Task: estimate the DFT (r2SCAN) result for interstitial carbon in the asymmetric Σ17 (1 -5 5)/(-7 -1 1) boundary with 61.9° misorientation in fluorite-structured CoSi2 (site ranked 76 of 107 from the most stable by a learned potential, 0.99 solute atoms per nm²) (remark: not checked against measurements; may depend on the cell's size).
Answer: segregation energy from its most stable site in bulk CoSi2 (negative if bound) 0.89 eV